Computed values

formula  symmetry  system  functional  remark  result
Hf2PbC  P63/mmc  -  r2SCAN + spin-orbit coupling + Boltzmann transport  the same calculation in r2SCAN missed its lab check  phonon-limited electrical resistivity along a at 295 K 14.0 μΩ·cm; c-axis phonon-limited resistivity at 295 K 100 μΩ·cm; direction-averaged phonon-limited resistivity at 295 K 19.6 μΩ·cm
monoclinic P21/c Hf₀.₅Zr₀.₅O₂ co-doped with Y (6.25%) and Ta (6.25%) on the cation sublattice  -  -2% biaxial strain relative to the polar phase's (001) plane, lowest-energy orientation for this phase, one Hf₁₄Zr₁₄Y₂Ta₂O₆₄ SQS cell  r2SCAN+rVV10  not checked against measurements  shortest axis of the pseudocubic unit cell 4.949 angstrom; median of the three pseudocubic lattice parameters 5.150 angstrom; longest pseudocubic lattice constant 5.354 angstrom
gaseous CoOCl2  -  name: dichlorooxocobalt  B2GP-PLYP-D3(BJ)//ωB97X-D3(BJ)  the doublet is spin-contaminated, so the true gap may differ much  doublet-state electronic energy with respect to the quartet state 0.56 eV
rutile TiO₂  -  F at the O position, charge 0, spin 1/2, about Cs symmetry, nucleus: Ti with 6 O at 1.88 to 2.01 Å, 2.84 Å from the atom with the most spin  DD-PBE0 on HSE06 geometries  not checked against measurements  ⁴⁷Ti quadrupolar coupling constant 24.5 MHz
zinc-blende InP  F4̄3m  Sb at the In position, charge 0, atom: Sb with 4 P at 2.65 to 2.70 Å, part of the defect  PBEsol ΔSCF on r2SCAN geometries  such values missed their lab check, which had only other elements; one k-point can split like atoms by about 0.3 eV; less sure, as charge may have moved towards the hole  Sb 3d core-level shift with respect to Sb_In in the +2 charge state -1.58 eV
SiH₃Cl on Si-terminated tetragonal MoSi₂(112) with 14.5 preadsorbed F atoms per nm²  -  1.24 nm² surface supercell  rev-vdW-DF2  the surface itself rearranges; the layer has a lower arrangement that the search missed; may include a further rebuilding of the surface  longest silicon-hydrogen bond length in the adsorbate 1.50 angstrom; d_Si–Cl of the adsorbed species 2.06 angstrom
a-InGaZnO (In:Ga:Zn = 1:4:1)  -  O atom (neighbours Ga at 1.91 Å (which has 5 O), Ga at 1.98 Å (6 O), In at 2.13 Å (5 O); 2.95 Å from the defect) at an O vacancy holding one H (charge -1; as H on metal; the missing O was bonded to 3 Ga; nearest metals Ga at 1.8 Å, Ga at 2.2 Å, Ga at 2.4 Å, Ga at 2.8 Å and Zn at 3.2 Å)  HSE06 on r2SCAN geometries  such values missed their lab check; a learned potential made the glass; it may ionize in a larger cell; metals trap two of the electrons, and in HSE06 such forms are almost never as stable as charge +1  C_Q(¹⁷O) 4.76 MHz; electric field gradient asymmetry parameter 0.30
HfZrO₄  Cmmm  Ti interstitial  r2SCAN meta-GGA  -  QTAIM charge of the Ti atom with the defect in the +4 charge state 2.29 e; QTAIM charge of the Ti atom with the defect in the +3 charge state 2.01 e; QTAIM charge of the Ti atom with the defect in the +2 charge state 1.79 e; QTAIM charge of the Ti atom with the defect in the +1 charge state 1.54 e; QTAIM charge of the Ti atom with the defect in the -1 charge state 1.17 e; QTAIM charge of the Ti atom with the defect in the -2 charge state 1.05 e
wz-AlN:La (16.7 at.% of cations) with La in unbroken [0001] columns  -  no external stress, supercell composition Al₄₀La₈N₄₈  HSE06 hybrid DFT  -  piezoelectrically stiffened longitudinal sound velocity along the c axis 9.41 km s⁻¹
bare Ru(0001) slab  -  reaction [C2F3O2]* + HfCp(NMe2)3 → NMe2* + [C2F3O2]Hf(C5H5)(NMe2)2* (HfCp(NMe2)3 = (cyclopentadienyl)tris(dimethylamido)hafnium) at a full inhibitor layer of CF3COOH (bound by CF3COOH → C2O2F3* + ½ H2; 6.3 per nm²), 1.57 nm² surface unit cell  r2SCAN+rVV10  not checked against measurements; a surface atom is drawn up, over an unknown barrier; from a constrained structure, not a true saddle  ΔE‡ relative to the separated reactants 7.08 eV
a-InGaZnO (In:Ga:Zn = 3:1:1)  -  O atom (bonded to 2 In and 1 Zn at 1.87 to 2.11 Å), pristine structure from quench run 3  r2SCAN with semicore states  such values missed their lab check; a learned potential made the glass  C_Q(¹⁷O) 5.24 MHz
Bi-doped monoclinic Hf₀.₅Zr₀.₅O₂ (P21/c) with Bi on 12.5% of cation sites and charge-compensating vacancies on 3.12% of O sites  -  zero stress, one Hf₁₄Zr₁₄Bi₄O₆₂ special quasirandom structure (SQS)  r2SCAN+rVV10  -  average Z*_Born(Bi) 4.42 e; average Z*_Born(Hf) 5.21 e; average Z*_Born(Zr) 5.31 e; average Z*_Born(O) -2.66 e
monoclinic HfO2  P21/c  interstitial N, net spin 0 μB at charge +1 and 1 μB at charge 0, in a metastable form at charge 0  HISS  depends on the cell's size; such values missed their lab check  Franck–Condon shift d_FC in charge state +1, from the geometry of charge state 0 1.09 eV; S_HR in charge state +1, from the geometry of charge state 0 26; effective phonon frequency ħΩ for charge state +1 in the +1/0 configuration coordinate diagram 35 meV; effective phonon frequency ħΩ for charge state 0 in the +1/0 configuration coordinate diagram 32 meV
amorphous In-Ga-O with In:Ga = 1:1  -  O atom (bonded to 1 In and 2 Ga at 1.85 to 2.23 Å), pristine structure from quench run 3  r2SCAN meta-GGA  such values missed their lab check; a learned potential made the glass  C_Q(¹⁷O) 6.15 MHz; electric field gradient asymmetry parameter 0.28
gaseous YC12H42N3Si6 in the saturated vapor over solid Y2(C4H14NSi2)6 (C4H14NSi2 has SMILES C[SiH](C)[N-][SiH](C)C)  -  molecular crystal, SG P1̄, 2 f.u./primitive cell  r2SCAN-D4//rev-vdW-DF2  the same calculation in rev-vdW-DF2 missed its lab check on differences between like compounds; melting and decomposition are ignored; this method overstates metal-organics' vapor pressures, on average over tenfold  mol. frac. at temp. where VP is 1 Torr 1
Si–N bond cleavage in Si(NH₂)₂(OH)-NHSiH₃ (a silicon nitride cluster model) by HF₂⁻ with NH₄⁺ in aqueous solution  -  microsolvated by 3 additional H2O, c(preassociated etchant) = 1 mol/L, associative path  ωB97M-V/C-PCM//B3LYP-D4  this method missed its lab check  ΔG(separated reactants → product complex) at 25 °C -48.9 kJ/mol